First-principles data

1. CsK3Cl4 (space group Pm-3m), +0.8% biaxial strain in the (001) plane: DFT (PBE) minimum optical phonon frequency ω_min at the Γ point (imaginary modes negative) 34.28 cm^-1
2. Sc2GaN3 (space group P-3m1, No. 164), (0001) biaxial strain, ε = +0.5%: DFT (PBEsol) minimum optical phonon frequency ω_min at the Γ point (imaginary modes negative) 117.0 cm^-1, average high-frequency dielectric constant 9.716, static refractive index n(0) averaged over directions 3.117